Calculated properties

the elementary step cyclo[CH(O)CHCH$_2$CH$_2$CHCH]* + O* -> cyclo[CH(O)CHCH$_2$CHCHCH]* + OH* on the Ir(211) surface was studied in rev-vdW-DF2 (remark: this method missed its lab check), where its reaction barrier referenced to the separately adsorbed reactants equals 1.39 eV. the aqueous oxidation of the Si-Si bond of Si(SiH3)2(OH)-SiH3 (a cluster model of silicon) by peracetic acid with HF (3 further explicit waters, etchant at 1 mol/L, its parts already together, an alternative to the lowest path found, one-step oxidation) was studied in r2SCAN-D4/SMD//B3LYP-D4 (remark: this method missed its lab check), where its Gibbs free energy barrier at 25 °C (largest rise from the reactants or any preceding minimum) equals 53.6 kJ/mol. Within r2SCAN, an In atom (bonded to 6 O; 3.63 Å from the defect) at interstitial H (charge +1; as a hydroxyl; nearest metals In at 2.6 Å, In at 2.6 Å, In at 2.7 Å, In at 3.2 Å and In at 3.5 Å) in amorphous phase of In-Ga-Zn-O with 4:1:1 cation stoichiometry (remark: not checked against measurements; a learned potential made the glass; the structure isn't a minimum in HSE06; without the cell's charged background, about 0.2 eV higher per unit of positive charge; with the core hole its sign may differ) is found to have an In 1s binding energy shift without final-state effects, relative to the In average in the defect-free film of 0.23 eV and an initial-state ΔBE(In 1s) vs. the same atom without the defect of 0.08 eV. Within PBE0-D3(BJ) on r2SCAN+rVV10 geometries, the reaction Ta-N + H2O → Ta-OH + H-N of one molecule with one Ta-N bond in Ta$_3$N$_5$ glass (attack at the Ta of one TaN7 unit, 2.17 Å bond taken as typical, leaving N shared by 3 Ta at 98° and 100° to this bond) (remark: a learned potential made the glass) is found to have a calculated E$_g$ (Γ point, unreacted cell without the molecule) of 3.08 eV. Within PBEsol, YPb$_2$ (Cmcm) (r²SCAN geometry, c < a < b setting) is found to have a ballistic conductance per unit area across the (001) plane of 0.598 ×10¹⁵ S/m², a ballistic conductance per unit area across the (100) plane of 0.465 ×10¹⁵ S/m², a ballistic conductance per unit area across the (010) plane of 0.406 ×10¹⁵ S/m², a ballistic conductance per unit area across the (110) plane of 0.462 ×10¹⁵ S/m², a ballistic conductance per unit area across the (101) plane of 0.518 ×10¹⁵ S/m² and a ballistic conductance per unit area across the (011) plane of 0.590 ×10¹⁵ S/m². the reaction tmm* → CH2C(CH)CH2* + H* on Mo(111) (tmm: trimethylenemethane) was studied in optB88-vdW//rev-vdW-DF2 (remark: not checked against measurements), where its reaction energy at infinite separation of the adsorbed species equals 0.08 eV. SnO2 (P42/mnm) with Nb on 2.08% of the Sn sites (5.7×10²⁰ cm⁻³) (periodic array of neutral dopants, at the undoped r2SCAN lattice, no spin-orbit coupling) was studied in r2SCAN (remark: not checked against measurements; dopant states pin the Fermi level, so the carrier count is an estimate), where its Fermi level relative to the conduction band minimum in the rigid-band model of the undoped host with the same number of electrons equals 0.838 eV and its D(E$_F$) for rigid bands of the pure host at matched electron density equals 1.1e+21 per eV per cm³. Substitutional P on the Si site in sinoite (Si$_2$N$_2$O) (charge -2, spin 1/2, about C1 symmetry, nucleus: O with 1 Si at 1.62 Å and 1 P at 1.63 Å, 1.63 Å from the atom with the most spin) was studied in HSE06 (remark: this charge is never the stable one), where its isotropic part of the ¹⁷O hyperfine tensor equals -6.42 MHz, its ¹⁷O anisotropic hfi parameter (A∥ − a)/2 equals -9.89 MHz, its ¹⁷O quadrupole coupling constant equals -5.35 MHz, its asymmetry parameter of the electric-field-gradient (EFG) tensor equals 0.57, its atomic spin population (Voronoi partitioning) equals 0.061 electrons and its PAW-sphere s spin population of the atom equals 0.001 electrons. Sc on Si's site next to interstitial H in 4H-SiC (P63mc) (4H polytype, charge 0, Cs symmetry, local vibrational mode: the highest of 4, mainly a stretch of C-H) was studied in r2SCAN, where its KE(defect H)/KE(mode) equals 0.93, its kinetic energy fraction of the mode localized on a C neighbor at 1.08 Å from the defect H equals 0.07 and its angle of the mode eigenvector to the crystallographic c axis at the defect's hydrogen atom equals 68 deg. Within rev-vdW-DF2, CH$_3$CHCH/MoSi$_2$(10$\bar{1}$1) (hexagonal phase, Si termination) (remark: this method missed its lab check) is found to have a formation energy (reference species: CH$_4$(g), H$_2$(g)) of 1.97 eV. Within transition-state theory on r2SCAN+rVV10 (no better than guessing on published processes), the initial uptake of bis(ethylcyclopentadienyl)ruthenium after the inhibitor butanal (100 Pa; a layer with a one-molecule gap in each cell wherever it stays) on Ru(0001) (clean) vs. a-HfO$_2$ (6.7 OH nm⁻²) (at 10 Pa precursor) (remark: this method missed its lab check on sticking probabilities; first steps on ideal surfaces, not a film's selectivity; one patch of a glass that a learned potential made; the limits are for a further step that takes 1 s or no time; this approach missed its lab check on selectivity; uptake on HfO2 is rough; uptake on Ru(0001) may be too high) is found to have a lower bound on the uptake rate on Ru(0001) relative to that on HfO$_2$ at 150 °C, as log10 of 0.0 and an upper bound on log10 of the uptake-rate ratio, Ru(0001) to HfO$_2$, at 150 °C of 15.3. Within r2SCAN, oxygen vacancy in amorphous In–Zn–O (In:Zn = 1:1) (162-atom supercell, sample 2, E$_F$ at the CBM, referenced to ½O$_2$) (remark: a learned potential made the glass; not checked against measurements) is found to have a ΔE$_f$(min) + ΔE$_m$(long-range) for charge state +2 of 2.74 eV.